Task: estimate the r2SCAN+rVV10 result for Al0.67Sc0.33N in the flat-layer P6_3/mmc-type hexagonal structure (planarity imposed), 16.7% of cation sites occupied by Ga (zero external stress, random alloy modelled by one Al24Sc16Ga8N48 SQS).
Answer: lattice constant a 3.434 angstrom and c 4.346 angstrom

Task: estimate the r2SCAN on HSE06 geometries result for Ga on Zn's site next to N on O's site in InGaZnO4 (P2/m) (Ga and Zn ordered in rows, charge +1, spin 1/2, on the O site with 2 Ga and 2 Zn at a mean 2.03 Å, about Cs symmetry).
Answer: net unpaired spin on all gallium atoms combined -0.03 electrons, net unpaired spin on all indium atoms combined 0.00 electrons, net unpaired spin on all nitrogen atoms combined 0.82 electrons, net unpaired spin on all oxygen atoms combined 0.18 electrons and net unpaired spin on all zinc atoms combined 0.02 electrons

Q: What does rev-vdW-DF2 give for Ru(cymene) adsorbed on Ru(10-11) (cymene: p-cymene)?
A: The shortest adsorbate-surface Ru-Ru bond length is 2.54 angstrom, the length of the longest Ru-C bond within the adsorbed species is 2.33 angstrom and the largest C-C bond length inside the adsorbate is 1.53 angstrom.

Task: estimate the r2SCAN+rVV10 result for ZnMe2 adsorbed on bare CoSi2(111), ending in a Si-Co-Si trilayer (coverage 0.91 per nm², reacted: split into ZnCH3 (on Co) and CH3 (on Si), 1 Zn-C bond opened) (remark: not checked against measurements; other products may be lower).
Answer: reactive adsorption energy relative to the gas-phase molecule (negative = exothermic) -2.43 eV

Task: estimate the r2SCAN+rVV10 result for the reaction O-H* + Hf(MeCp)2Me(OMe) → O-Hf(MeCp)2(OMe)* + CH4 (Hf(MeCp)2Me(OMe) = methoxo(methyl)bis(methylcyclopentadienyl)hafnium) at a full inhibitor layer of (dimethylamino)trimethylsilane (bound by SiMe3(NMe2) + H* → SiC3H9* + C2H7N; 2.8 per nm²), less one molecule per cell, on a-SiO2 with a surface OH coverage of 4.1 per nm² (lateral cell area: 1.45 nm²) (remark: not checked against measurements; one patch of a glass that a learned potential made; the slab has a lower form).
Answer: ETS − E(separated reactants) 0.32 eV, activation barrier from the adsorbed state 1.31 eV, inhibitor-induced shift in transition-state energy (inhibited minus uninhibited surface, each at its best site) 1.05 eV, ΔE_rxn (separated reactants → adsorbed products) -1.89 eV and reaction energy including product desorption, relative to the separated reactants -1.76 eV

Q: What does ωB97M-V/SMD//B3LYP-D4 give for the aqueous cleavage of the Si-N bond of Si(NH2)3-NHSiH3 (a cluster model of silicon nitride) by HO2⁻ (keeping its O-O bond) (3 added explicit waters, c(etchant) = 1 mol/L, along the associative path) (remark: this method missed its lab check; ωB97M-V's Si-N barriers are far below those from measured etch rates)?
A: The Δ‡G at 25 °C (greatest increase from the reactants or any preceding local minimum) is 62.7 kJ mol⁻¹, the log₁₀(k_TST/s⁻¹) per bond (25 °C, [etchant] = 1 M) is 1.8 and the Eyring log(k2/M⁻¹ s⁻¹) per bond at 25 °C and infinite dilution is 1.8.

Q: What does r2SCAN ΔSCF on r2SCAN+rVV10 geometries give for a C atom (bonded to H, C and S, and to W of the surface; one of 2 alike) of intact adsorbed thiophene on bare W(110) surface (adsorbed at a surface density of 0.88 × 10¹⁴ per cm²) (remark: its lab check passed, but had no case like this; at best metastable, as a reacted form is lower)?
A: The C 1s core-level binding energy (CLBE, Fermi-level reference, aligned to one measured peak) is 284.11 eV.

Q: What does HSE06 give for Al substituting for Si in beta-silicon nitride (net magnetization 1 μB (q = 0), 0 μB (q = -1))?
A: The (0/−1) defect level above the top of the valence band is 0.59 eV and the (0/−1) defect level below the bottom of the conduction band is 5.18 eV.